DFT results

MoCu₆Zn (No. 123) / HSE06 (remark: without LO-TO splitting) / highest optical phonon frequency at Γ: 235 cm^-1